Calculated properties

Compound; Space group; System; Theory; Remark; Result
Mg₂SrS₃; P3̄m1, #164; interstitial H (Hᵢ); r2SCAN with HSE06 band edges; -; "transition level above valence band (+1/-1) 2.08 eV; transition level below conduction band (+1/-1) 1.45 eV"
IrS2; Pnma; Cl on S's site, site 4c at 0.49 0.25 0.72; HSE06 hybrid DFT; further charges may be stable; "transition level above valence band (+1/0) 1.08 eV; transition level below conduction band (+1/0) 0.06 eV"
MgZrN2; I41/amd; interstitial H; DD-RSH-CAM; -; "transition level above valence band (+1/0) 1.75 eV; transition level below conduction band (+1/0) 0.00 eV"
Bi₂Si₃O₉; P6₃/m, #176; interstitial H (Hᵢ); DD-RSH-CAM; -; "transition level above valence band (+1/-1) 4.79 eV; transition level below conduction band (+1/-1) 1.85 eV"
Ga₂Na₈O₇; P2₁/c, #14; missing Ga atom (VGa), 4e (0.19, 0.72, 0.15); HSE06 hybrid DFT; further charges may be stable; "transition level above valence band (-1/-2) 2.70 eV; transition level below conduction band (-1/-2) 1.28 eV; transition level above valence band (-2/-3) 3.17 eV; transition level below conduction band (-2/-3) 0.81 eV"
orthorhombic dibarium silicate; Pnma, #62; interstitial H (Hᵢ); r2SCAN with HSE06 band edges; -; "transition level above valence band (+1/-1) 4.24 eV; transition level below conduction band (+1/-1) 2.18 eV"
Bi₂OS₂; P4/nmm, #129; interstitial H (Hᵢ); r2SCAN+rVV10 with HSE06 band edges; -; "transition level above valence band (+1/0) 1.28 eV; transition level below conduction band (+1/0) 0.00 eV"
ordered Mg₀.₇₅Hg₀.₂₅S; Pmn2₁, #31; Hg-on-S antisite defect (HgS); HSE06 hybrid DFT; further charges may be stable; "transition level above valence band (+2/0) 2.05 eV; transition level below conduction band (+2/0) 1.17 eV; transition level above valence band (0/-2) 3.18 eV; transition level below conduction band (0/-2) 0.04 eV"
BiAsO₄ (bismuth(III) arsenate); P2₁/c, #14; F incorporated on the O sublattice (FO), 4e (0.16, 0.5, 0.24); HSE06 hybrid DFT; -; "transition level above valence band (+1/-1) 2.79 eV; transition level below conduction band (+1/-1) 2.03 eV"
BaAl2O(BO3)2; R32; Si on B's site; r2SCAN with HSE06 band edges; -; "transition level above valence band (+1/0) 3.21 eV; transition level below conduction band (+1/0) 3.17 eV; transition level above valence band (0/-1) 4.57 eV; transition level below conduction band (0/-1) 1.82 eV"
Mg₃As₂ (trimagnesium diarsenide); Ia3̄, #206; missing As atom (VAs), at (0, 0, 0), Wyckoff 8a; HSE06 hybrid DFT; -; "transition level above valence band (0/-1) 1.99 eV; transition level below conduction band (0/-1) 0.06 eV"
monoclinic zirconium oxide; -; pair made of Hf incorporated on the Zr sublattice and interstitial H (Hf_Zr–Hᵢ); r2SCAN meta-GGA; -; transition level above valence band (+1/-1) 3.23 eV
Ta2RuPtSn2; I-42d; C on Sn's site; HSE06 hybrid DFT; -; "transition level above valence band (+1/0) 0.44 eV; transition level below conduction band (+1/0) 1.01 eV; transition level above valence band (0/-1) 1.12 eV; transition level below conduction band (0/-1) 0.33 eV; transition level above valence band (-1/-2) 1.31 eV; transition level below conduction band (-1/-2) 0.13 eV"
Si2ON2; Cmc21; Zr on Si's site; r2SCAN with HSE06 band edges; -; "transition level above valence band (+1/0) 0.52 eV; transition level below conduction band (+1/0) 6.08 eV; transition level above valence band (0/-2) 5.46 eV; transition level below conduction band (0/-2) 1.15 eV"
GeSi7; P-43m; Ge vacancy; HSE06 hybrid DFT; -; "transition level above valence band (+1/0) 0.00 eV; transition level below conduction band (+1/0) 0.96 eV; transition level above valence band (0/-1) 0.82 eV; transition level below conduction band (0/-1) 0.15 eV"
monoclinic aluminium niobate; -; Cl incorporated on the O sublattice (ClO), crystallographic site 4i, (x, y, z) = (0.37, 0, 0.81); r2SCAN with HSE06 band edges; further charges may be stable; "transition level above valence band (+1/0) 3.58 eV; transition level below conduction band (+1/0) 1.09 eV"
InP (indium(III) phosphide); -; As incorporated on the In sublattice (AsIn); HSE06 hybrid DFT; -; "transition level above valence band (+2/+1) 0.63 eV; transition level below conduction band (+2/+1) 0.73 eV; transition level above valence band (+1/0) 0.91 eV; transition level below conduction band (+1/0) 0.44 eV"
CdZnSe2; P3m1; interstitial Cd; r2SCAN+rVV10 with HSE06 band edges; further charges may be stable; "transition level above valence band (+2/0) 1.55 eV; transition level below conduction band (+2/0) 0.21 eV"
In₂Sr₂O₅; C2/m, #12; In-on-Sr antisite defect (InSr); DD-RSH-CAM; further charges may be stable; "transition level above valence band (+1/-1) 3.93 eV; transition level below conduction band (+1/-1) 0.24 eV"
Dy₂OS₂; P2₁/c, #14; interstitial H (Hᵢ); HSE06 hybrid DFT; 4f levels left out; "transition level above valence band (+1/-1) 1.94 eV; transition level below conduction band (+1/-1) 1.60 eV"
WBi₆O₁₂; R3̄, #148; Cl incorporated on the O sublattice (ClO), 18f (0.04, 0.17, 0.88); HSE06 hybrid DFT; further charges may be stable; "transition level above valence band (+1/0) 2.89 eV; transition level below conduction band (+1/0) 0.44 eV"
ordered Cd₀.₅Zn₀.₅Te; I4̄2d, #122; Te-on-Cd antisite defect (TeCd); r2SCAN+rVV10 with HSE06 band edges; -; "transition level above valence band (+2/+1) 0.08 eV; transition level below conduction band (+2/+1) 1.80 eV; transition level above valence band (+1/0) 0.46 eV; transition level below conduction band (+1/0) 1.42 eV; transition level above valence band (0/-1) 1.34 eV; transition level below conduction band (0/-1) 0.53 eV"
BaMo₄O₁₆P₂; I4̄2m, #121; Y incorporated on the Ba sublattice (YBa); HSE06 hybrid DFT; further charges may be stable; "transition level above valence band (+1/0) 2.08 eV; transition level below conduction band (+1/0) 1.13 eV; transition level above valence band (0/-1) 2.85 eV; transition level below conduction band (0/-1) 0.36 eV"
sapphire (aluminium oxide); -; pair made of La incorporated on the Al sublattice and interstitial Cu (La_Al–Cuᵢ); HSE06 hybrid DFT; the host may rearrange around La_Al–Cu_i(-1); "transition level above valence band (+1/-1) 7.03 eV; transition level below conduction band (+1/-1) 1.08 eV"
WSeS (tungsten sulfide selenide); P3̄m1, #164; N incorporated on the Se sublattice (NSe); r2SCAN+rVV10 with HSE06 band edges; -; "transition level above valence band (0/-1) 0.21 eV; transition level below conduction band (0/-1) 1.18 eV"
Bi₂Mg₂Sr; P3̄m1, #164; Te incorporated on the Bi sublattice (TeBi); r2SCAN+rVV10 with HSE06 band edges; -; "transition level above valence band (+1/0) 1.12 eV; transition level below conduction band (+1/0) 0.00 eV"
MgB2C2; Cmce; V on Mg's site, site 8d at 0.15 0 0; r2SCAN with HSE06 band edges; -; "transition level above valence band (+2/+1) 0.00 eV; transition level below conduction band (+2/+1) 1.89 eV; transition level above valence band (+1/0) 0.46 eV; transition level below conduction band (+1/0) 1.43 eV; transition level above valence band (0/-1) 1.86 eV; transition level below conduction band (0/-1) 0.03 eV"
dolomite-type barium titanium borate; R3̄, #148; interstitial H (Hᵢ); HSE06 hybrid DFT; "further charges may be stable; The perfect crystal gains by a distortion that a defect or a carrier set off in another calculation, so it is probably unstable at 0 K, and these numbers are for the undistorted form"; "transition level above valence band (+1/-1) 3.43 eV; transition level below conduction band (+1/-1) 0.81 eV"
Ba2Si5N8; Pmn21; Ba vacancy, site 2a at 0 0.12 0; r2SCAN with HSE06 band edges; further charges may be stable; "transition level above valence band (+2/-1) 0.35 eV; transition level below conduction band (+2/-1) 3.78 eV; transition level above valence band (-1/-2) 1.20 eV; transition level below conduction band (-1/-2) 2.93 eV"
rock-salt calcium sulphide; Fm3̄m, #225; F incorporated on the S sublattice (FS); r2SCAN with HSE06 band edges; -; "transition level above valence band (+1/0) 3.37 eV; transition level below conduction band (+1/0) 0.05 eV"
β-trisilicon tetranitride; -; pair made of C incorporated on the N sublattice and interstitial H (C_N–Hᵢ); HSE06 hybrid DFT; -; "transition level above valence band (+2/0) 0.07 eV; transition level below conduction band (+2/0) 5.70 eV; transition level above valence band (0/-2) 4.60 eV; transition level below conduction band (0/-2) 1.18 eV"
Ta3N5; Cmcm; H on N's site, site 8f at 0 0.05 0.12; r2SCAN with HSE06 band edges; further charges may be stable; "transition level above valence band (+2/+1) 2.22 eV; transition level below conduction band (+2/+1) 0.01 eV; transition level above valence band (+1/0) 2.23 eV; transition level below conduction band (+1/0) 0.00 eV"